Calculations on CaMgAg3AuIn2 [R-3m] with DFT-PBEsol (remark: doubtful: the cells may differ in a second way, such as a distortion that only some of them made, so their differences needn't come from the stated change) yield a ΔE vs. Cm order of -1.781 meV/atom.
Calculations on Ti<sub>2</sub>Nb<sub>4</sub>Ni<sub>9</sub> [C2/m] with r²SCAN+rVV10 (remark: doubtful: it includes the strain energy of another functional's geometry) yield a ΔE vs. Cm order of 3.399 meV/atom.
With MACE-MPA-0 (machine-learned potential), we obtain for BeZnSe<sub>2</sub> [Cc] a ΔE vs. Cm order of 0.201 meV/atom.
Calculations on TaNbC2 [C2/m] (C2/m order) with DFT (LDA) (remark: doubtful: it includes the strain energy of another functional's geometry) yield a ΔE vs. Cm order of 0.660 meV/atom.
Calculations on ZrTi2Pt2NiGe3 [P1] (P1 order with 50% unlike pairs) with r²SCAN+rVV10 (remark: doubtful: it includes the strain energy of another functional's geometry) yield a ΔE vs. Cm order of -2.562 meV/atom.
With SevenNet-l3i5+D3(BJ) (machine-learned potential), we obtain for BaSrY<sub>2</sub>O<sub>5</sub> [P-1] (P-1 chemical order, 0% hetero-pairs) a ΔE vs. Cm order of -5.998 meV/atom.
Calculations on ordered GaSe<sub>0.25</sub>S<sub>0.75</sub> [Pm] with BLYP (remark: doubtful: it includes the strain energy of another functional's geometry) yield a ΔE vs. Cm order of -2.398 meV/atom.
Calculations on ordered Zr<sub>0.5</sub>Ti<sub>1.5</sub>B [P1] (P1 chemical order, 41% hetero-pairs) with HISS (remark: doubtful: it includes the strain energy of another functional's geometry) yield a ΔE vs. Cm order of 4.272 meV/atom.
With DFT-PBEsol, we obtain for W<sub>2</sub>AlInS<sub>8</sub> [C2/m] (C2/m chemical order, 0% hetero-pairs) a ΔE vs. Cm order of 8.109 meV/atom.
Calculations on Cu<sub>2</sub>HgPbS<sub>3</sub>Se [P1] (P1 chemical order, 67% hetero-pairs) with vdW-DF2 (remark: doubtful: it includes the strain energy of another functional's geometry) yield a ΔE vs. Cm order of -11.52 meV/atom.
Calculations on ordered ScSi<sub>0.25</sub>Ge<sub>0.75</sub> [P-1] (P-1 chemical order, 25% hetero-pairs) with PET-OMAD-S (machine-learned potential) yield a ΔE vs. Cm order of -1.534 meV/atom.
With OFR2, we obtain for FeCo2Ni2Pt [Amm2] (Amm2 order with 71% unlike pairs) (remark: doubtful: it includes the strain energy of another functional's geometry) a ΔE vs. Cm order of -0.527 meV/atom.
With DFT-HSE06, we obtain for MgAgInSe<sub>2</sub>S [P1] (P1 chemical order, 56% hetero-pairs) a ΔE vs. Cm order of -13.89 meV/atom.
Calculations on ordered Mo<sub>0.25</sub>W<sub>0.75</sub>Rh<sub>2</sub> [Cm] (Imm2 ordering) with MACE-MPA-0 (machine-learned potential) yield a ΔE vs. Cm order of -0.154 meV/atom.
Calculations on Ni2Pd2Au3In2 [P1] (P1 order) with DFT-HSE06 (remark: doubtful: it includes the strain energy of another functional's geometry) yield a ΔE vs. Cm order of -13.99 meV/atom.
Calculations on Sc<sub>4</sub>AsTeSe<sub>3</sub> [P1] (P1 ordering) with r²SCAN+SOC (remark: doubtful: it includes the strain energy of another functional's geometry) yield a ΔE vs. Cm order of -6.341 meV/atom.
Calculations on PtPdSe<sub>3</sub>S [C2/m] (P-1 chemical order, 46% hetero-pairs) with MACE-MPA-0 (machine-learned potential) (remark: doubtful: it includes the strain energy of another functional's geometry) yield a ΔE vs. Cm order of 5.707 meV/atom.
Calculations on ordered Mg<sub>0.5</sub>Zn<sub>0.5</sub>S [P1] (P1 ordering) with DFT-PBEsol yield a ΔE vs. Cm order of 2.778 meV/atom.
Calculations on Cu2CdSnSe3Te [Aem2] with r²SCAN0 (remark: doubtful: it includes the strain energy of another functional's geometry) yield a ΔE vs. Cm order of 0.835 meV/atom.
Calculations on BaAg<sub>2</sub>SiS<sub>3</sub>Se [Cmm2] with DFT-HSE06 yield a ΔE vs. Cm order of 1.559 meV/atom.
Calculations on ordered InAs<sub>0.5</sub>P<sub>0.5</sub> [Pmn2<sub>1</sub>] with DFT (LDA) (remark: doubtful: it includes the strain energy of another functional's geometry) yield a ΔE vs. Cm order of -0.945 meV/atom.
With SCAN, we obtain for Sc2AlNbO7 [C2/m] (C2/m order with 100% unlike pairs) (remark: doubtful: it includes the strain energy of another functional's geometry) a ΔE vs. Cm order of 8.598 meV/atom.
Calculations on ordered SiS<sub>1.5</sub>Se<sub>0.5</sub> [P1] (P1 ordering) with rev-vdW-DF2 yield a ΔE vs. Cm order of -0.011 meV/atom.
With DFT-HSE06, we obtain for K<sub>2</sub>CdGeSe<sub>3</sub>S [P2] a ΔE vs. Cm order of 0.750 meV/atom.